{"formula": "monoclinic BiPbO₂F", "sg": "No. 11", "xc": "r²SCAN", "remark": "without LO-TO splitting", "highest zone-center phonon frequency [cm-1]": 484}